Computed values

optB88-vdW//rev-vdW-DF2 predicts that the dissociation of adsorbed CH<sub>3</sub>CH(CH<sub>3</sub>)OH into adsorbed CH<sub>3</sub>CH(CH<sub>2</sub>)OH and H on Cl-precovered Ru(0001) (5.9 Cl atoms per nm²) (1.02 nm² cell) (remark: the same calculation in rev-vdW-DF2 missed its lab check on clean surfaces' barriers; any barrier to entering the layer is left out) has an E<sub>TS</sub> − E(gas-phase reactant) of -0.29 eV.

rev-vdW-DF2 gives (CH₃)₂NNH₂* → CH₃N(CH₂)NH₂* + H* on Rh(111) already carrying 3.0 × 10¹⁴ PF₃/cm² (slab cell with a surface area of 1.01 nm²) (remark: this method missed its lab check on clean surfaces' barriers; the barrier may be too high, as the path starts above the reactants' lowest state; the layer rearranges into a higher form than its reference, and a lower one may exist; any barrier to entering the layer is left out) an E<sub>TS</sub> − E(gas-phase reactant) of -0.92 eV.